Computed values

r2SCAN+rVV10 gives the reaction H2S(g) → SH* + H* (dissociative adsorption; SH goes to the In atom and H to the P atom) at two top atoms that face each other across a trough (bare In and bare P) on clean (110) InP (1.47 nm² supercell) (remark: charges from the smooth valence density) a net Bader charge on the gas-derived atoms at the transition state of -0.21 e and a Bader net charge of the atoms supplied by the gas, with the products adsorbed of -0.89 e.
r2SCAN+rVV10 predicts that the reaction Si2H6(g) → SiH3* + SiH3* (dissociative adsorption; SiH3 goes to the Si atom and SiH3 to the C atom) at two bonded surface atoms (bare Si and bare C) on otherwise H-covered 4H-SiC(11-20) (1.07 nm² cell) (remark: charges from the smooth valence density) has a total Bader charge of the atoms that came from the gas (after the step, with any gaseous product gone) of 0.59 e.